First-principles data

crystal; symmetry; case; method; remark; ¹⁷⁷Hf isotropic hyperfine parameter a_iso [MHz]; ¹⁷⁷Hf dipolar HFC A_dip (A∥ = A_iso + 2A_dip) [MHz]
HfO2; No. 29; Ta–Sc defect pair (Ta_Hf–Sc_Hf), charge -1, spin 1/2, about C1 symmetry, nucleus: Hf with 7 O at 2.01 to 2.25 Å, 3.9 Å from the atom with the most spin; PBEsol on HSE06 geometries; "hardly checked against measurements for such a metal; the electron may be partly the host's own; the isotropic part lacks core polarization"; 9.43; 0.62